Calculated properties

Mo₃VSeTe₇ [P3m1], Br_Te defect (site 6 of 7), 1 out of 21 by r2SCAN+rVV10 → ΔE_sub -0.75 eV
SrCuGaN(100) [P4/nmm], thickness t = 11.2 Å by HSE06 → D(E) averaged from about 0.2 eV below to about 0.2 eV above E_F 0.194 states/eV per atom